Calculated properties

Formula	Case	Functional	Remark	Result
amorphous In-Ga-Zn oxide (In:Ga:Zn = 5:1:3)	Zn atom (bonded to 4 O at 1.89 to 2.15 Å), defect-free, quenched sample 6	HSE06 on r2SCAN geometries	such values missed their lab check; a learned potential made the glass	⁶⁷Zn quadrupolar coupling constant C_Q -25.6 MHz
amorphous-phase InGaZnO₄	Zn atom (bonded to 4 O; 3.92 Å from the defect) at an O vacancy with one H 2.3 Å away (charge +1; as H on metal; the missing O was bonded to 1 In, 1 Ga and 2 Zn; the metals nearest to the vacant site are Ga at 2.0 Å, Zn at 2.2 Å, Zn at 2.4 Å, In at 3.0 Å and Ga at 3.1 Å)	HSE06 on r2SCAN geometries	such values missed their lab check; a learned potential made the glass	⁶⁷Zn quadrupolar coupling constant C_Q 28.4 MHz
amorphous oxide with a metal composition of In:Ga:Zn = 1:2:1	Zn atom (bonded to 4 O; 3.24 Å from the defect) at an O vacancy holding one H (charge -1; as H on metal; the missing O was bonded to 1 In, 1 Ga and 1 Zn; nearest metals Ga at 1.6 Å, Zn at 1.7 Å, In at 2.5 Å, Zn at 3.2 Å and Ga at 3.2 Å)	HSE06 on r2SCAN geometries	such values missed their lab check; a learned potential made the glass; metals trap two of the electrons, and in HSE06 such forms are almost never as stable as charge +1	⁶⁷Zn quadrupolar coupling constant C_Q 27.0 MHz
amorphous In-Zn oxide (In:Zn = 1:5)	Zn atom (bonded to 4 O at 1.94 to 2.08 Å), defect-free, quenched sample 3	HSE06 on r2SCAN geometries	such values missed their lab check; a learned potential made the glass	⁶⁷Zn quadrupolar coupling constant C_Q 23.7 MHz
amorphous oxide with a metal composition of In:Ga:Zn = 2:1:1	Zn atom (bonded to 4 O; 3.11 Å from the defect) at an O vacancy with one H 2.6 Å away (charge -1; as H on metal; the missing O was bonded to 2 In and 2 Zn; the metals nearest to the vacant site are Zn at 1.6 Å, In at 1.9 Å, In at 2.1 Å, Zn at 2.5 Å and Zn at 3.5 Å)	HSE06 on r2SCAN geometries	such values missed their lab check; a learned potential made the glass; metals trap two of the electrons, and in HSE06 such forms are almost never as stable as charge +1	⁶⁷Zn quadrupolar coupling constant C_Q -18.7 MHz
amorphous oxide of In and Zn in the atomic ratio 1:1	Zn atom (bonded to 5 O; to 4 O without the defect; 3.83 Å from the defect) at an O vacancy with one H 2.2 Å away (charge -1; as H on metal; the missing O was bonded to 2 In and 1 Zn; the metals nearest to the vacant site are Zn at 1.7 Å, In at 1.7 Å, In at 1.9 Å, Zn at 3.1 Å and Zn at 3.5 Å)	DFT-r2SCAN	such values missed their lab check; a learned potential made the glass; it may ionize in a larger cell; metals trap two of the electrons, and in HSE06 such forms are almost never as stable as charge +1	⁶⁷Zn quadrupolar coupling constant C_Q -37.8 MHz; quadrupolar asymmetry parameter ηQ 0.33
amorphous oxide with a metal composition of In:Ga:Zn = 2:1:3	Zn atom (bonded to 4 O; 3.69 Å from the defect) at an O vacancy holding one H (charge +1; as H on metal; the missing O was bonded to 2 In and 2 Zn; nearest metals Zn at 2.0 Å, In at 2.3 Å, In at 2.3 Å, Zn at 3.0 Å and Zn at 3.1 Å)	LAK on r2SCAN geometries	such values missed their lab check; a learned potential made the glass	⁶⁷Zn quadrupolar coupling constant C_Q 29.3 MHz
amorphous oxide of Ga and Zn in the atomic ratio 1:5	Zn atom (neighbours O at 1.75 and 1.76 Å; nearest metal Zn at 2.78 Å; 2.42 Å from the defect) at an O vacancy (charge +2; the missing O was bonded to 4 Zn; nearest metals Zn at 2.3 Å, Zn at 2.4 Å, Zn at 2.6 Å, Zn at 3.3 Å and Zn at 3.4 Å)	DFT-r2SCAN	such values missed their lab check; a learned potential made the glass	⁶⁷Zn quadrupolar coupling constant C_Q -63.3 MHz; quadrupolar asymmetry parameter ηQ 0.10
amorphous oxide of In and Zn in the atomic ratio 2:1	Zn atom (bonded to 4 O; 3.20 Å from the defect) at interstitial H (charge +1; as a hydroxyl; nearest metals Zn at 2.5 Å, In at 2.6 Å, In at 2.7 Å, In at 3.1 Å and Zn at 3.1 Å)	LAK on r2SCAN geometries	such values missed their lab check; a learned potential made the glass; includes a lasting rearrangement of the glass	⁶⁷Zn quadrupolar coupling constant C_Q -22.6 MHz
amorphous oxide of Ga and Zn in the atomic ratio 5:1	Zn atom (bonded to 4 O at 1.92 to 2.08 Å), no defects, quench #7	HSE06 on r2SCAN geometries	such values missed their lab check; a learned potential made the glass	⁶⁷Zn quadrupolar coupling constant C_Q -14.1 MHz
amorphous oxide with a metal composition of In:Ga:Zn = 1:1:4	Zn atom (bonded to 5 O; 3.68 Å from the defect) at an O vacancy holding two H (charge +2; as one H on metal and a hydroxyl; the missing O was bonded to 1 In, 1 Ga and 2 Zn; nearest metals Ga at 1.9 Å, Zn at 2.0 Å, In at 2.6 Å, Ga at 3.3 Å and Zn at 3.5 Å)	HSE06 on r2SCAN geometries	such values missed their lab check; a learned potential made the glass; the structure isn't a minimum in HSE06	⁶⁷Zn quadrupolar coupling constant C_Q 15.0 MHz
amorphous Ga-Zn oxide (Ga:Zn = 1:1)	Zn atom (bonded to 4 O at 1.96 to 2.07 Å), defect-free, quenched sample 4	HSE06 on r2SCAN geometries	such values missed their lab check; a learned potential made the glass	⁶⁷Zn quadrupolar coupling constant C_Q 21.3 MHz
amorphous In-Ga-Zn oxide (In:Ga:Zn = 1:1:2)	Zn atom (bonded to 4 O; 2.78 Å from the defect) at interstitial H (charge -1; as H on metal; nearest metals Zn at 1.7 Å, Zn at 1.8 Å, Zn at 2.8 Å, Zn at 3.0 Å and In at 3.0 Å)	HSE06 on r2SCAN geometries	such values missed their lab check; a learned potential made the glass; usually not the lowest form at this charge; the sign means little, as η is near 1	⁶⁷Zn quadrupolar coupling constant C_Q -17.5 MHz
amorphous oxide with a metal composition of In:Ga:Zn = 2:1:2	Zn atom (bonded to 4 O; 3.88 Å from the defect) at an O vacancy with one H 2.2 Å away (charge -1; as H on metal; the missing O was bonded to 3 In and 1 Ga; the metals nearest to the vacant site are Ga at 1.6 Å, In at 2.2 Å, In at 2.5 Å, In at 2.5 Å and Ga at 3.4 Å)	LAK on r2SCAN geometries	such values missed their lab check; a learned potential made the glass; it may ionize in a larger cell; metals trap two of the electrons, and in HSE06 such forms are almost never as stable as charge +1	⁶⁷Zn quadrupolar coupling constant C_Q 18.0 MHz
amorphous oxide of In and Zn in the atomic ratio 1:3	Zn atom (bonded to 4 O at 1.95 to 2.04 Å), no defects, quench #7	HSE06 on r2SCAN geometries	such values missed their lab check; a learned potential made the glass	⁶⁷Zn quadrupolar coupling constant C_Q 18.0 MHz
amorphous oxide of Ga and Zn in the atomic ratio 1:2	Zn atom (bonded to 3 O and 1 H; to 4 O without the defect; 1.75 Å from the defect) at an O vacancy holding one H (charge +1; as H on metal; the missing O was bonded to 1 Ga and 2 Zn; nearest metals Ga at 1.8 Å, Zn at 1.9 Å, Zn at 2.6 Å, Zn at 3.4 Å and Ga at 3.4 Å)	DFT-r2SCAN	such values missed their lab check; a learned potential made the glass	⁶⁷Zn quadrupolar coupling constant C_Q -11.6 MHz; quadrupolar asymmetry parameter ηQ 0.07
amorphous oxide with a metal composition of In:Ga:Zn = 5:1:6	Zn atom (bonded to 4 O; 3.60 Å from the defect) at interstitial H (charge +1; as a hydroxyl; nearest metals Ga at 2.6 Å, In at 2.7 Å, In at 2.8 Å, In at 2.9 Å and Zn at 3.3 Å)	LAK on r2SCAN geometries	such values missed their lab check; a learned potential made the glass	⁶⁷Zn quadrupolar coupling constant C_Q -24.9 MHz
amorphous oxide of Ga and Zn in the atomic ratio 2:1	Zn atom (bonded to 3 O and 1 H; to 3 O without the defect; 1.69 Å from the defect) at an O vacancy with one H 2.2 Å away (charge -1; as H on metal; the missing O was bonded to 2 Ga and 1 Zn; the metals nearest to the vacant site are Ga at 1.2 Å, Zn at 1.9 Å, Ga at 2.4 Å, Ga at 2.7 Å and Zn at 3.1 Å)	HSE06 on r2SCAN geometries	such values missed their lab check; a learned potential made the glass; metals trap two of the electrons	⁶⁷Zn quadrupolar coupling constant C_Q -23.4 MHz
amorphous oxide of In and Zn in the atomic ratio 5:1	Zn atom (bonded to 4 O; 3.70 Å from the defect) at an O vacancy holding one H (charge +1; as H on metal; the missing O was bonded to 4 In; nearest metals In at 2.0 Å, In at 2.4 Å, In at 2.4 Å, In at 2.9 Å and In at 3.4 Å)	DFT-r2SCAN	such values missed their lab check; a learned potential made the glass	⁶⁷Zn quadrupolar coupling constant C_Q 25.5 MHz; quadrupolar asymmetry parameter ηQ 0.46
amorphous oxide of In and Zn in the atomic ratio 1:2	Zn atom (bonded to 4 O at 1.89 to 2.08 Å), no defects, quench #7	DFT-r2SCAN	such values missed their lab check; a learned potential made the glass	⁶⁷Zn quadrupolar coupling constant C_Q -25.9 MHz; quadrupolar asymmetry parameter ηQ 0.29
amorphous oxide with a metal composition of In:Ga:Zn = 1:4:1	Zn atom (bonded to 4 O; 3.82 Å from the defect) at an O vacancy holding one H (charge +1; as H on metal; the missing O was bonded to 3 Ga and 1 Zn; nearest metals Ga at 1.8 Å, Ga at 2.0 Å, Ga at 2.4 Å, Zn at 2.6 Å and Ga at 3.6 Å)	DFT-r2SCAN	such values missed their lab check; a learned potential made the glass	⁶⁷Zn quadrupolar coupling constant C_Q -29.6 MHz; quadrupolar asymmetry parameter ηQ 0.59
amorphous oxide with a metal composition of In:Ga:Zn = 1:3:6	Zn atom (bonded to 5 O; 3.57 Å from the defect) at an O vacancy with one H 3.7 Å away (charge -1; as H on metal; the missing O was bonded to 1 Ga and 3 Zn; the metals nearest to the vacant site are Ga at 1.3 Å, Ga at 1.7 Å, Zn at 2.3 Å, Zn at 3.3 Å and Zn at 3.4 Å)	DFT-r2SCAN	such values missed their lab check; a learned potential made the glass; metals trap two of the electrons, and in HSE06 such forms are almost never as stable as charge +1	⁶⁷Zn quadrupolar coupling constant C_Q -25.3 MHz; quadrupolar asymmetry parameter ηQ 0.41